Calculated properties

DFT (r2SCAN) gives Nb2Mo2W2IrPt [P1] (4 + 4 superlattice) an average distance d_avg from W to the 14 nearest atoms of 2.930 Å.